Calculations on the reaction [C4H9O3P]H* + Ru(EtCp)2 → [C4H9O3P]Ru(EtCp)* + EtCpH (Ru(EtCp)2 = bis(ethylcyclopentadienyl)ruthenium) at a full inhibitor layer of butylphosphonic acid (bound by BuPO3H2 + OH* → PC4H10O3* + H2O; 0.7 per nm²) on methylated amorphous SiO₂ with 2.8 × 10¹⁴ Si-CH₃/cm² and 1.4 × 10¹⁴ OH/cm² (SiOCH model) (10 Pa gas pressure, 1.45 nm² cell) with transition-state theory on r2SCAN+rVV10 (remark: not checked against measurements; one patch of a glass that a learned potential made; the slab may have a lower form; with estimated vibrations) yield a k_B T² d ln k/dT for the reaction from the adsorbed state at 250 °C of 1.95 eV, a log10(A / s⁻¹) for the reaction from the adsorbed state at 250 °C of 13.2, a decadic logarithm of the rate coefficient in s⁻¹ for reaction out of the adsorbed state at 250 °C of -5.6, a log10 k_r (reverse reaction, k_r in s⁻¹) at 250 °C of 5.3, an E_a for desorption of the gaseous product (Arrhenius, 250 °C) of 1.26 eV and a log10 of the pre-exponential factor for product desorption in s⁻¹ at 250 °C of 19.2.